Task: estimate the DFT (PBEsol) result for Mo2Al (P-3m1).
Answer: formation energy -0.15 eV per atom

Task: estimate the HSE06 hybrid DFT result for the Ga<sub>Al</sub> defect (8-fold site) in Sc<sub>3</sub>Co<sub>2</sub>Al<sub>4</sub> (P-6, No. 174) (1 out of 12) (remark: doubtful: the cell isn't fully relaxed).
Answer: density of states within about 0.4 eV of the Fermi level 0.261 states/eV per atom, spin polarisation near the Fermi level -0.75 %, net spin moment of the cell 3.632 μB and largest spin moment on one atom 1.607 μB